ZnGeSi2N4 [I-4], under uniaxial strain of -3% in the [001] direction, other dimensions fixed by PBEsol -> electronic density of states near the Fermi level (within about 0.2 eV) 0.087 states/eV per atom, strain energy per atom 7.293 meV/atom, stress along the uniaxial loading direction (positive for tension) -6.320 GPa
Zr2MoTiSe8, two-dimensional crystal by PBEsol (remark: doubtful) -> electronic density of states near the Fermi level (within about 0.2 eV) 0.477 states/eV per atom
SnS2 [I-42d] by PBE+D3(BJ) -> calculated band-gap energy 1.60 eV; vs experiment: SnS2 (berndtite, P-3m1): band gap = 2.1 eV
SnCSi2O8 [C2] by PBE -> density ρ 3.421 g/cm^3, average nearest-neighbour interatomic distance 1.566 Å, a 6.569 Å, b-axis lattice constant 6.530 Å, unit-cell parameter c 7.128 Å, ∠(a, c) of the conventional cell 90.19 degrees
K2ClI [P4/mmm] by HSE06@PBE -> calculated minimum direct energy gap 5.243 eV
cubic spinel Cd2SnO4 by revPBE -> calculated minimum direct energy gap 0.174 eV
AuVF6 [P42/mcm] by PBE+U -> magnetic moment 0.00 μB/atom
SnGeSi [P3m1], -1% uniaxial strain parallel to [11-20] by GFN1-xTB (tight binding) -> strain energy per atom 0.559 meV/atom, stress along the uniaxial loading direction (positive for tension) -0.649 GPa
Hg4SSeTe2 [P-42m] by r2SCAN -> V/N 31.6 Å³/atom
Ba2CaTi3O9 [Amm2], +1.5% biaxial strain in (001), no Poisson relaxation by PBEsol -> directionally averaged hole effective mass (harmonic mean) 1.275 m₀
RbGeBrI2 [Cm] by MACE-MPA-0 (machine-learned potential) -> V/N 44.2 Å³/atom
Mg5SnO6 [C2/m] by PBE -> directionally averaged hole effective mass (harmonic mean) 1.470 m₀
ScGe2SbTe5 [P3m1] by LDA -> calculated band-gap energy 0.42 eV
PbHfS3 [Pm-3m], keeping the PbVS3 lattice by SCAN -> calculated minimum direct energy gap 0.913 eV
CuGaF2Cl2 [P4mm] by PBE+D3(BJ) -> formation energy per atom -1.26 eV per atom
Ba2YCo4O8 [Cmmm] by PBE -> magnetic moment 0.51 μB/atom